DFT results

[LAK with a full core hole on r2SCAN geometries] a-InGaZnO4 at a low density of 5.53 g/cm³, O atom (neighbours Ga at 1.84 Å (which has 4 O), In at 2.09 Å (5 O), In at 2.10 Å (4 O)), defect-free, quenched sample 3, 1 eV broadening, energy scale calibrated to ZnO's measured peak (remark: such values missed their lab check; a learned potential made the glass): O K-edge absorption threshold (taken at a cross-section of 0.25 Mb) = 532.13 eV, O K-edge XAS intensity-weighted average energy (IWAE, 528–548 eV) = 538.14 eV, photon energy at the only peak of the oxygen K-edge X-ray absorption spectrum = 535.7 eV